Simulation summary

Compound, Theory, Remark, Base-10 logarithm of the forward reaction rate constant in s⁻¹ at 200 °C, Base-10 logarithm of the forward reaction rate constant in s⁻¹ at 300 °C, Base-10 logarithm of the forward reaction rate constant in s⁻¹ at 400 °C, "lg(k_rev/s⁻¹) at 300 °C, site-normalised, unit coverages"
the reaction OCCHCO* → CHCO* + CO* on Ru(10-11), harmonic transition-state theory on r2SCAN+rVV10//rev-vdW-DF2, the same calculation in rev-vdW-DF2 missed its lab check on barriers, 3.0, 4.9, 6.3, -0.4